First-principles data

## ScNi$_5$ (space group F$\bar{4}$3m, cubic), +1.6% biaxial strain in the (111) plane, other dimensions held
DFT-PBEsol results
average DOS within approximately ±0.2 eV of the Fermi level: 1.510 states/eV per atom
strain energy E$_s$: 8.093 meV/atom
avg. in-plane stress (+ = tension): 6.371 GPa

## PtAg$_2$ (space group Cmcm, orthorhombic)
HISS results
average DOS within approximately ±0.2 eV of the Fermi level: 0.186 states/eV per atom

## Ba$_4$PtP (space group P2/m, monoclinic), -1% biaxial strain in the (010) plane
DFT-PBEsol results
average DOS within approximately ±0.2 eV of the Fermi level: 0.677 states/eV per atom
strain energy E$_s$: 0.801 meV/atom
avg. in-plane stress (+ = tension): -0.292 GPa

## orthorhombic PtGe, -1.5% biaxial strain in the (100) plane
DFT (r2SCAN) results
average DOS within approximately ±0.2 eV of the Fermi level: 0.226 states/eV per atom
strain energy E$_s$: 4.676 meV/atom
avg. in-plane stress (+ = tension): -3.231 GPa

## Nb4WC2N3 (space group P-6m2)
hybrid DFT (HSE06) results
average DOS within approximately ±0.2 eV of the Fermi level: 0.297 states/eV per atom

## Mo$_3$In (space group Cmmm, orthorhombic), on the lattice of Nb3In
optB86b-vdW results
average DOS within approximately ±0.2 eV of the Fermi level: 0.771 states/eV per atom
average v$_F$: 4.451 10⁵ m/s

## MgZn$_8$ (space group I4/mmm, tetragonal)
r²SCAN+SOC results
average DOS within approximately ±0.2 eV of the Fermi level: 0.283 states/eV per atom

## BaCuSn3 (space group I4mm)
DFT (LDA) results
average DOS within approximately ±0.2 eV of the Fermi level: 0.291 states/eV per atom